Computed values

DD-RSH-CAM run on ZnInGaO4 in R3m, No. 160, point defect Sr(Ga) (remark: the carriers may be the host's own; a charge may not be stable; the host's gap may be too wide; this method missed its lab check) finished: transition level above valence band (+1/0) = 1.37 eV, transition level below conduction band (+1/0) = 3.12 eV
r²SCAN+rVV10+SOC run on Fe on W's site beside O on Se's site in free-standing monolayer 2H-WSe2 (remark: such values missed their lab check) finished: transition level above valence band (-1/-2) = 1.79 eV, transition level below conduction band (-1/-2) = -0.38 eV, transition level relative to the vacuum level (-1/-2) = -3.30 eV
DFT (r2SCAN) run on AlN, substitutional vanadium on the aluminum site, ground-state configuration in each charge state (remark: not checked against measurements) finished: transition level above valence band (+1/0) = 2.00 eV, pressure coefficient of the transition level's height above the valence band (+1/0) = 11 meV/GPa, pressure coefficient of the transition level's depth below the conduction band (+1/0) = 31 meV/GPa
hybrid DFT (HSE06) run on α-Al2O3, V(O)–Ga(Al) complex, spin-polarized, total moment 1 μB at charge state +1 and 0 μB at charge state 0 (remark: one charge is never the lowest (negative U)) finished: transition level above valence band (+1/0) = 3.21 eV, transition level below conduction band (+1/0) = 4.90 eV
r²SCAN+rVV10 on r²SCAN geometries run on interstitial Cr in amorphous Si3N4, averaged over the lowest-energy site in each cell (remark: not checked against measurements; a learned potential made the glass; the guest binds to a flaw of the glass in some cells) finished: transition level above valence band (+3/+2) = 0.39 eV, transition level above valence band (+2/0) = 1.39 eV
DD-r²SCAN run on ZnO, H(i)–In(Zn) complex, total spin moment of 1 μB in the +1 charge state and 0 μB in the 0 charge state, with a metastable structure in the +1 charge state (remark: one charge is never the lowest (negative U); the pair isn't bound at some charges) finished: transition level above valence band (+1/0) = 1.69 eV, transition level below conduction band (+1/0) = 1.66 eV
r²SCAN with HSE06 band edges + a polaron self-interaction correction run on HfZrO4 in P-1, No. 2, point defect Ca(Hf), atomically ordered alloy (remark: a charge may not be stable; the host's gap may be too narrow; the carriers probably lie mostly on the host's atoms) finished: transition level above valence band (0/-1) = 1.08 eV, transition level below conduction band (0/-1) = 4.30 eV, transition level above valence band (-1/-2) = 1.11 eV, transition level below conduction band (-1/-2) = 4.27 eV
DD-RSH-CAM run on YAG (Y3Al5O12) in Ia-3d, Ir on Al's site, on the 16a site with 6 O neighbours at a mean 1.92 Å (remark: spin-orbit coupling matters here, and is left out; less sure for a partly filled d or f shell; the host's gap may be too wide) finished: transition level above valence band (+2/+1) = 2.28 eV, transition level below conduction band (+2/+1) = 5.79 eV, transition level above valence band (+1/0) = 3.60 eV, transition level below conduction band (+1/0) = 4.48 eV
r²SCAN+rVV10 on r²SCAN geometries run on extra germanium atom in phosphosilicate glass with a 1:8 P-to-Si ratio, averaged over the lowest-energy site in each cell (remark: not checked against measurements; the glass is a bond-switching model; inside a band) finished: transition level above valence band (+3/+2) = -1.18 eV
DD-RSH-CAM run on Ge4Se3S in P-1, No. 2, point defect Ti(Ge), ordered alloy, 2i site coordinated by 1 S and 2 Se, mean distance 2.53 Å (remark: less sure for a partly filled d or f shell; this method missed its lab check) finished: transition level above valence band (+1/0) = 0.54 eV, transition level below conduction band (+1/0) = 0.87 eV
r²SCAN+rVV10 with HSE06 band edges run on cristobalite-like GeSe2 in I-42d, No. 122, point defect W(i) (remark: a lower state may be missing; spin-orbit coupling matters here, and is left out; less sure for a partly filled d or f shell; an unsure finite-size correction) finished: transition level above valence band (+3/+2) = 0.37 eV, transition level below conduction band (+3/+2) = 2.01 eV
hybrid DFT (HSE06) run on rutile GeO2 in P42/mnm, Co on Ge's site, net spin 1 μB at charge 0 and 0 μB at charge -1 finished: transition level above valence band (0/-1) = 1.15 eV, transition level below conduction band (0/-1) = 2.62 eV